Within transition-state theory on optB88-vdW//r2SCAN+rVV10, the reaction Ru(EtCp)2 → C14H17Ru* + H* (by C-H scission; Ru(EtCp)2 = bis(ethylcyclopentadienyl)ruthenium) on clean (110) facet of Mo (surface cell area 1.12 nm², p = 10 Pa) (remark: r2SCAN+rVV10 missed its lab check on sticking probabilities; crowded by its periodic images; the adsorbed molecule has a nearly broken bond) is found to have a log10 of the net rate per site in s⁻¹ at 150 °C, ignoring competing reactions of 4.2, a log10 of the net rate per site in s⁻¹ at 250 °C, ignoring competing reactions of 4.1, a log10 of the net rate per site in s⁻¹ at 350 °C, ignoring competing reactions of 4.1 and a log10 of the net rate per site in s⁻¹ at 450 °C, ignoring competing reactions of 4.1.
an isolated P adatom on clean Ta-terminated θ-TaN(0001) was studied in rev-vdW-DF2 (remark: not checked against measurements), where its adsorption energy relative to the free atom (negative = bound) equals -6.158 eV.
The reaction C4H7O2* → C4H7O* + O* at a full inhibitor layer of butanoic acid (bound by nPrCOOH → C4H7O2* + ½ H2; 6.3 per nm²) on bare Ru(0001) (1.57 nm² cell) was studied in rev-vdW-DF2//r2SCAN+rVV10 (remark: r2SCAN+rVV10 missed its lab check on layers' densities and losses), where its barrier height equals 1.34 eV.
the reaction OOH* → O2* + H* on Ir(111) was studied in RPBE//rev-vdW-DF2 (remark: not checked against measurements), where its reaction energy for separately adsorbed reactants and products equals -0.32 eV.
Within r2SCAN ΔSCF on r2SCAN+rVV10 geometries, a Cl atom (bonded to Hf) of intact adsorbed HfCl4 on clean β-Si3N4(0001) slab (adsorbed at a surface density of 0.67 × 10¹⁴ per cm²) (remark: not checked against measurements; the surface is metastable, as it has a lower form; partly dissociated, with a bond stretched by over 18%) is found to have a Cl 2p3/2 binding energy shift relative to Cl bonded to Hf in gas-phase HfCl4 of -2.36 eV, an initial-state term of ΔE_B(Cl 2p3/2) relative to Cl attached to Hf in HfCl4 gas of -1.09 eV and an electronic relaxation part of the chlorine 2p3/2 XPS shift, referenced to Cl attached to Hf in HfCl4 vapour of -1.27 eV.
Within transition-state theory with Eckart tunneling on PW6B95-D3(BJ)//ωB97X-D3(BJ), the vapor-phase conversion of CuCl into Cu(C2H5)ClI via CH3CH2I oxidative addition (remark: the same calculation in ωB97M-V missed its lab check on rates; a lower saddle may exist; needs a change of spin, so may be far slower; may be far slower at low pressure; the pair may be trapped as a complex; a path in another spin may be far faster; backside and radical paths weren't searched) is found to have a log10 of the HPL rate coefficient (cm³ molecule⁻¹ s⁻¹) on the triplet PES at 100 °C of -36.4, a log10 of the HPL rate coefficient (cm³ molecule⁻¹ s⁻¹) on the triplet PES at 200 °C of -31.3, a log10 of the HPL rate coefficient (cm³ molecule⁻¹ s⁻¹) on the triplet PES at 300 °C of -28.0 and a log10 of the HPL rate coefficient (cm³ molecule⁻¹ s⁻¹) on the triplet PES at 400 °C of -25.7.
the gas-phase DEA reaction C2F2 + e⁻ → C2F⁻ + F (parent molecule: difluoroacetylene) was studied in r2SCAN-D4//ωB97X-D3(BJ) (remark: not checked against measurements), where its reaction threshold energy from thermochemistry at 0 K equals 2.22 eV.
Within optB88-vdW//r2SCAN+rVV10, the reaction MoOF4 → MoOF3* + F* at a full inhibitor layer of butanethiol (bound by BuSH → C4H9S* + ½ H2; 5.6 per nm²), less one molecule per cell, on clean TiN(100) (1.78 nm² of surface per supercell) (remark: not checked against measurements; from a constrained structure, not a true saddle; the inhibitors move aside, over an unknown barrier; the reference layer relaxed to a lower form; the top may be a constrained point on the way into the layer) is found to have an apparent activation energy relative to the separated reactants of -0.83 eV and an inhibitor-induced shift in transition-state energy (inhibited minus uninhibited surface, each at its best site) of 2.72 eV.
Mg-Si co-doped wurtzite AlN with 16.7% Mg and 16.7% Si on the cation sites ((0001) film, biaxial strain ε = +3%, one quasi-random cation arrangement in an Al32Mg8Si8N48 cell) was studied in DFT (LDA) (remark: the same calculation in r2SCAN+rVV10 missed its lab check), where its electromechanical coupling factor kt² equals 18.4 %.
The reaction OH* + pyrrole → NC4H4* + H2O on amorphous HfO2 with 6.7 OH per nm² (1.19 nm² cell) was studied in ωB97M-V//r2SCAN+rVV10 (remark: r2SCAN+rVV10 missed its lab check on barriers; an approximate top, which may be no true saddle; one patch of a glass that a learned potential made), where its transition-state energy relative to the adsorbed state equals 0.66 eV and its apparent activation energy relative to the separated reactants equals -0.30 eV.
An Os(Zr) center in monoclinic O2Zr (No. 14) (N↑ − N↓ equivalent to 2 μB at q = 0 and 1 μB at q = -1) was studied in DFT-HSE06 (remark: the host also self-traps holes; such energies were too low in their lab check), where its vertical emission energy for recombination of a valence band hole with the defect in charge state -1 equals 2.72 eV and its vertical optical ionization energy, hole to the valence band, initial charge state 0 equals 4.39 eV.
Within transition-state theory with Eckart tunneling on ωB97M-V//ωB97X-D3(BJ), the gas-phase insertion MoH2Cp2 + SiCl2 → MoH(SiHCl2)Cp2 (remark: this method missed its lab check on rates; part of the path wasn't followed, so the barrier may be higher; may be far slower at low pressure) is found to have a log10(k_∞/k_coll) at 100 °C of -8.5, a log10(k_∞/k_coll) at 200 °C of -7.9, a log10(k_∞/k_coll) at 300 °C of -7.4 and a log10(k_∞/k_coll) at 400 °C of -7.1.
A Zn atom (bonded to 5 O; to 6 O without the defect; 2.90 Å from the defect) at interstitial H (charge -1; as H on metal; nearest metals Zn at 1.7 Å, In at 2.1 Å, Zn at 2.9 Å, Ga at 3.0 Å and In at 3.2 Å) in a-InGaZnO4 was studied in DFT-r2SCAN (remark: not checked against measurements; a learned potential made the glass; usually not the lowest form at this charge; includes a lasting rearrangement of the glass; without the cell's charged background, about 0.2 eV higher per unit of positive charge; with the core hole its sign may differ), where its ΔE_B(Zn 1s, initial state) with respect to the pristine-film Zn average equals -0.10 eV and its Zn 1s binding energy shift without final-state effects, relative to the same atom in the absence of the defect equals 0.39 eV.
Al(N(CH3)2)2Cl on the Al termination of RuAl(100) was studied in detailed balance with unit sticking on r2SCAN+rVV10//rev-vdW-DF2 (remark: the same calculation in rev-vdW-DF2 missed its lab check on binding energies), where its log10 k_des (s⁻¹) at 200 °C equals -14.7, its log10 k_des (s⁻¹) at 300 °C equals -8.7 and its log10 k_des (s⁻¹) at 400 °C equals -4.4.
The recoil ejection of S from the surface of single MoS2 sheet (kick 50° from the outward normal at a random open azimuth to the S atom, which has 3 S-Mo bonds to the surface and is outermost, 1.40 nm² cell at 0 K) was studied in RPBE on r2SCAN geometries (remark: not checked against measurements), where its energy cost of removing a neutral sulfur atom with all atomic positions fixed equals 5.38 eV.
cyclo[C(O)CH2CHCHCHCH2CH2CH](ads) + O(ads) → cyclo[C(O)CH2CHCHCHCHCH2CH](ads) + OH(ads) on Cu(111) was studied in harmonic transition-state theory on r2SCAN+rVV10//rev-vdW-DF2 (remark: the same calculation in rev-vdW-DF2 missed its lab check on barriers), where its 200 °C forward rate constant per site at unit coverages, log10(k/s⁻¹) equals 7.9, its 300 °C forward rate constant per site at unit coverages, log10(k/s⁻¹) equals 8.8, its 400 °C forward rate constant per site at unit coverages, log10(k/s⁻¹) equals 9.4 and its log10(k_rev/s⁻¹) at 300 °C, per site at unit coverages equals 4.6.
Within CCSD(T)//ωB97X-D3(BJ), the gas-phase abstraction pathway from SiHCl3 + CF3 to SiCl3 + CHF3 is found to have a ΔH_r(T = 298 K) of -58.1 kJ mol⁻¹.
the gas-phase dissociation AlH(OH)⁻ → AlH + OH⁻ was studied in ωB97M-V//ωB97X-D3(BJ) (remark: not checked against measurements), where its ΔE_diss(0 K) equals 3.29 eV.
A B(C) center in cubic C (No. 227) (net charge -1 per defect, number density 1 x 10^20/cm^3, scattering by free charge carriers excluded) was studied in r2SCAN + T-matrix and Boltzmann transport (remark: this method missed its lab check on dopants that give free carriers), where its lattice thermal conductivity κ_L at room temperature in the mass-only approximation for defect scattering equals 2310 W m-1 K-1 and its κ_lat at room temperature with the defect modeled as a pure force-constant perturbation equals 2030 W m-1 K-1.
free-standing single layer of 1T-PtSe2 with one adsorbed sodium atom was studied in r2SCAN+rVV10, where its charge state with the lowest formation energy at midgap E_F equals 1 e.
N on O's site with added H near the interface of amorphous Al2O3 on bixbyite In2O3(001) (7.2 Å into the bixbyite In2O3 from interface 1) was studied in DFT-r2SCAN (remark: one site in one model; one charge is only metastable; the passivant doesn't stay bonded at the defect; an unsure charge correction; the same calculation in HSE06 missed its lab check), where its thermodynamic charge transition level ε(+4/+3) above the valence-band maximum of bixbyite In2O3 equals -0.18 eV.
Within r2SCAN with HSE06 band edges, a C(N) center in monoclinic Al3N4Y (No. 8) (ordered alloy, substitution at a 2a site surrounded by 2 aluminum and 2 yttrium atoms, on average 1.99 Å away) (remark: an unsure finite-size correction; the host's gap may be too narrow; this method missed its lab check) is found to have a (+2/+3) level relative to the valence band maximum of 1.20 eV and a (+2/+3) level's depth below the conduction band minimum of 2.51 eV.
Within r2SCAN-D4//ωB97X-D3(BJ), the gas-phase dissociative electron attachment e⁻ + InMe(OiPr) → InMe⁻ + OiPr (remark: not checked against measurements) is found to have a reaction threshold energy from thermochemistry at 0 K of 1.70 eV.
Within DFT-PBEsol, polar Pca2₁ ZrO2 with cation-site Gd and anion-site F fractions of 6.25% and 3.12% respectively (0 GPa, one Zr30Gd2O62F2 quasirandom supercell, spatially uniform +P to −P switching, cross-plane oxygen motion through Pbcm) (remark: not checked against measurements) is found to have a barrier height for polarization switching of 139.0 meV per formula unit, a ΔE(reversed − initial), same dopant site occupancy of 5.1 meV per formula unit and a ½ΔP on switching, c-axis component of 65.5 μC/cm².